Simulation summary

LDA+SOC run on HfSeTe [P3m1, no. 156], two-dimensional crystal, 1 layer finished: density of states within about 0.2 eV of the Fermi level = 0.238 states/eV per atom
PET-OMat-S (machine-learned potential) run on Ta3Nb3CN5 [P4mm, no. 99] finished: shear modulus (Hill average) = 125.8 GPa, Young's modulus (Hill average) = 331.4 GPa, elastic constant C11 = 498.8 GPa, elastic constant C12 = 304.9 GPa, elastic constant C13 = 155.9 GPa, elastic constant C33 = 505.0 GPa
PET-OMat-S (machine-learned potential) run on Pb2GaVO6 [P4/mmm, no. 123] finished: volume = 12.2 Å³ per atom
DFT (PBE) run on YAlSi [Cmcm, no. 63], Y_Al^0 center, 36-atom cell finished: density of states within about 0.4 eV of the Fermi level = 0.368 states/eV per atom